| crystal | method | remark | single-step enthalpy barrier at 298 K [kJ/mol] |
|---|---|---|---|
| the gas-phase reaction Si(iPr)4 → SiH(iPr)3 + propene | ωB97M(2)//PBE0-D3(BJ) | not checked against measurements | 366.5 |